Computed values

Compound, Space group, Case, Theory, Remark, Result
tetragonal TiBaO3, "P4mm, No. 99", vanadium-on-Ti substitution, r2SCAN with HSE06 band edges, the perfect host is probably unstable at 0 K; such peaks were too low in GaN; this method missed its lab check on levels, emission peak energy for radiative hole capture in charge state 0 1.30 eV
C-type Y2O3, -, "Al-on-Y substitution, charge +2, spin 1, on the Y site with 6 O at a mean 2.28 Å, about C2 symmetry, nucleus: O with 3 Y at 2.24 to 2.34 Å, with the most spin, mean of 2 alike", HSE, -, site-projected net spin of p character (PAW sphere) 0.654 electrons
beta-Si3N4, -, "Mg-on-Si substitution neighboring a Si antisite on the N site, on N bonded to 3 Si at 1.73 Å on average, magnetization 1 μB per cell at charge +2 and 0 μB per cell at charge +1, not the lowest-energy form at charge +2", HISS, this method missed its lab check, E(+2/+1) - E_VBM 2.04 eV; E_CBM - E(+2/+1) 4.58 eV
beta-Ga2O3, C2/m, "S on O's site next to a vacancy of Ga, on the Ga site with 4 O neighbours at a mean 1.84 Å and the O site with 3 Ga neighbours at a mean 1.87 Å, net spin 0 μB at charge +3 and 1 μB at charge +2", HSE06 + one-dimensional multiphonon theory, "it has rearranged away from the named sites; the same atoms are lower as another defect; one charge is never the lowest (negative U); one vibration describes it poorly; from an extrapolated curve; near or past the s-wave limit, so it only shows fast capture; such values missed their lab check badly, and real capture can be far faster", "electron-capture cross section of the +3 charge state at room temperature, direct multiphonon process 1.1e-13 cm²; electron-capture cross section of the +3 charge state at 450 K, direct multiphonon process 1.7e-13 cm²; electron capture coefficient Cn at room temperature by direct multiphonon capture, initial charge state +3 2.4e-06 cm³/s; Ea of the electron capture cross section around 300 K, defect initially in charge state +3 0.04 eV"
Ge(100)-(2×1) + 1 Cl per dimer atom + 18.8 O/nm², -, "reaction H2O(g) → O(surface) + H2(g), 1.28 nm² surface cell", r2SCAN+rVV10, "this method missed its lab check on metals; a rebuilt layer, which a real surface needn't reach", "coverage-averaged reaction energy, 0 → this coverage -0.07 eV"
non-crystalline In–Ga–Zn oxide with [In]:[Ga]:[Zn] = 2:3:1, -, "Ga atom (bonded to 5 O at 1.86 to 2.12 Å), quenched, defect-free, sample ID 8", LAK on r2SCAN geometries, such values missed their lab check; a learned potential made the glass, C_Q (e²qQ/h) of ⁷¹Ga 22.4 MHz
Ru_i in amorphous TiSi2O6, -, "charge state +2, averaged over cells", r²SCAN, a learned potential made the glass, "Ru Bader charge, transition-state configuration of migration 1.21 e; M_tot at the migration TS 1 Bohr magnetons; minimum Ru–neighbour separation at the saddle point of the migration path 2.00 angstrom; deformation energy of the glass at the diffusion transition state 2.42 eV"
luzonite Ga3AlAs4, P-43m, "Be on Al's site, an ordered alloy", HSE06 + a hydrogenic model with r2SCAN's band mass, not checked against measurements, acceptor ionization energy (0/-1) 0.04 eV; E_CBM - E(0/-1) 1.63 eV
"aqueous conversion of [Ce(C3H5O3)(H2O)7]²⁺ (tricapped trigonal prismatic, doublet, ligand bound by 1 alcohol OH and 1 carboxyl O, protonated at coordinated alcohol O) to [Ce(C3H5O3)(H2O)8]²⁺ (capped square antiprismatic, doublet, ligand bound by 1 carboxyl O, protonated at alcohol O)", -, "balanced by liquid water; ligand, in any protonation state: L-lactate", ωB97M-V/SMD//B3LYP-D4 with 12 explicit outer waters and a learned potential's vibrations, not checked against measurements; unsure by about 10 kJ/mol, Gibbs energy change under standard-state conditions at 25 °C 18.0 kJ mol⁻¹
bond scission in adsorbed SiCl3F yielding SiCl2F* + Cl* on the Si/Ti-terminated (131) plane of the C54 polymorph of TiSi2 (Miller indices for a < b < c), -, -, optB88-vdW//rev-vdW-DF2, not checked against measurements, reaction energy for separately adsorbed reactants and products -2.42 eV
decomposition of adsorbed SiHCl2 to adsorbed SiCl2 and adsorbed H on silicon-terminated HfSi(210) (indexed with b < c < a), -, -, rev-vdW-DF2, not checked against measurements, reaction energy for separately adsorbed reactants and products 0.18 eV
non-crystalline In–Ga–Zn oxide with [In]:[Ga]:[Zn] = 3:2:1, -, "Ga atom (bonded to 4 O; 1.73 Å from the defect) at an O vacancy (charge +2; the missing O was bonded to 1 In and 2 Ga; nearest metals Ga at 1.7 Å, In at 2.3 Å, Ga at 2.9 Å, Ga at 3.0 Å and In at 3.5 Å)", r²SCAN, "not checked against measurements; a learned potential made the glass; without the cell's charged background, about 0.2 eV higher per unit of positive charge; with the core hole its sign may differ", initial-state gallium 1s core-electron binding energy minus its mean value in the film without defects 0.20 eV; initial-state gallium 1s core-electron binding energy minus that of the same atom without the defect 0.24 eV
in-diffusion of O at N-terminated ε-TaN(10-11), -, "1.2 × 10¹⁴ O atoms/cm², migration from the most favorable site no deeper than 2.15 Å to the most favorable one 2.15–4.3 Å deep", RPBE on rescaled rev-vdW-DF2 geometries, "not checked against measurements; metastable, as a structure with a displaced host atom lies lower; a lower minimum on the outer side makes the barrier from there higher; the saddle leads to a state with a displaced host atom; not the effective barrier, as the route passes a lower minimum that would trap the atom", "energy of the saddle point relative to the starting site, without zero-point energy 0.89 eV"
Ag, "Fm-3m, No. 225", "substitutional Cr on the Ag site at the 1/2⟨110⟩ edge dislocation, Burgers vector b = 1/2⟨110⟩, ξ = ⟨112⟩, glide on (111), linear defect density of 1 per 9.9 Å", GGA-PBEsol, -, "distance between Cr and its closest neighboring atom at the core 2.77 angstrom; net charge of Cr at the dislocation core from Löwdin population analysis 0.23 e; Hirshfeld magnetic moment of Cr at the dislocation core 3.68 Bohr magnetons; distance r from the core center, most stable site 6.4 angstrom; excess Voronoi cell volume at its preferred segregation site in the solute-free core -2.1 %"
amorphous ternary oxide containing indium and zinc in a mole ratio of 2 to 1, -, "O atom (bonded to 3 In and 1 Zn; 3.50 Å from the defect) at an O vacancy holding two H (charge +2; as one H on metal and a hydroxyl; the missing O was bonded to 1 In and 2 Zn; nearest metals Zn at 1.7 Å, In at 2.1 Å, Zn at 2.5 Å, In at 3.4 Å and In at 3.5 Å)", r²SCAN, such values missed their lab check; a learned potential made the glass, ¹⁷O QCC (C_Q) 1.27 MHz; quadrupolar asymmetry 0.53
monoclinic ZrO2, -, "Os-on-Zr substitution, charge -1, spin 1/2, about C1 symmetry, nucleus: Zr with 7 O at 2.04 to 2.29 Å, 3.34 Å from the atom with the most spin", HSE, hardly checked against measurements for such a metal; the isotropic part is numerically unsure by about 3 MHz; the isotropic part lacks core polarization, zirconium-91 principal hyperfine coupling (smallest in magnitude) -8.92 MHz; A(⁹¹Zr) principal value (middle in magnitude) -9.26 MHz; A(⁹¹Zr) principal value (largest in magnitude) -11.2 MHz